{"formula": "HZO", "sg": "P21, #4", "case": "lithium replacing hafnium (Li_Hf), chemically ordered alloy", "xc": "HSE06", "dNN(Li–O) at q = -3 [Å]": 2.01, "off-center displacement of Li (charge state -3) [Å]": 0.34}